Simulation summary

Ru(0001) (clean surface), reaction Ru(tmm)(CO)3 → C7H5O3Ru* + H* (by C-H scission; Ru(tmm)(CO)3 = tricarbonyl(trimethylenemethane)ruthenium) at a full inhibitor layer of acetone (bound by acetone → C3H5O* + ½ H2; 4.4 per nm²), less one molecule per cell,, in-plane cell area 1.57 nm² by rev-vdW-DF2//r2SCAN+rVV10 (remark: not checked against measurements; a lower path may exist; an unconfirmed saddle; the inhibitors move aside, over an unknown barrier) => transition-state energy (relative to the separated reactants) 0.21 eV, activation barrier (from the adsorbed state) 0.86 eV, shift of the transition-state energy by the inhibitor (inhibited less uninhibited surface, each at its best site) 3.24 eV
hydroxylated SiO2(101) in the α-cristobalite phase with 4.9 single (Q³) silanol sites per nm², reaction O-H* + Ru(PhEt)(Et-chd) → O-Ru(Et-chd)(PhEt·H)* (Ru(PhEt)(Et-chd) = (1-ethyl-1,4-cyclohexadiene)(ethylbenzene)ruthenium), in-plane cell area 1.63 nm² by optB88-vdW//r2SCAN+rVV10 (remark: r2SCAN+rVV10 missed its lab check on barriers; a lower path may exist) => activation barrier (from the adsorbed state) 1.74 eV, transition-state energy (relative to the separated reactants) 0.58 eV
amorphous HfO2 with 6.7 OH per nm², reaction O-H* + GaMe3 → O-GaMe2* + CH4 (GaMe3 = trimethylgallium) at a full inhibitor layer of aniline (bound by aniline + OH* → C6H6N* + H2O; 4.2 per nm²), 1.19 nm² cell by r2SCAN+rVV10 (remark: not checked against measurements; one patch of a glass that a learned potential made) => transition-state energy (relative to the separated reactants) 0.71 eV, activation barrier (from the adsorbed state) 1.27 eV, shift of the transition-state energy by the inhibitor (inhibited less uninhibited surface, each at its best site) 1.36 eV, reaction energy (from the separated reactants to the adsorbed products) -1.22 eV, reaction energy (from the separated reactants to the separated products) -1.08 eV
bare W(110), reaction C11H26NSi* + H2O → C11H27NSi + OH* at a full inhibitor layer of (dimethylamino)dimethyl(octyl)silane (bound by SiMe2(nOct)(NMe2) → SiC11H26N* + CH3*; 1.3 per nm²), 1.48 nm² cell by r2SCAN+rVV10 (remark: crowded by its periodic images) => H-Si distance at the transition state (a bond that the reaction forms) 2.20 Å, O-H distance at the transition state (a bond that the reaction breaks) 1.24 Å, lower bound on the transition state's imaginary frequency 1323 cm-1
O-terminated TiN(111) with 1 ML O on the sites of the next N layer and H on 1/3 of the O atoms, tetraisopropoxohafnium adsorbed, in-plane cell area 1.62 nm² by transition-state theory on rev-vdW-DF2//r2SCAN+rVV10 (remark: not checked against measurements) => Arrhenius activation energy of molecular desorption (250 °C) 2.57 eV, log10 of the rate constant of molecular desorption in s⁻¹ (150 °C) -8.1, log10 of the rate constant of molecular desorption in s⁻¹ (250 °C) -2.3, log10 of the rate constant of molecular desorption in s⁻¹ (350 °C) 1.7, log10 of the rate constant of molecular desorption in s⁻¹ (450 °C) 4.5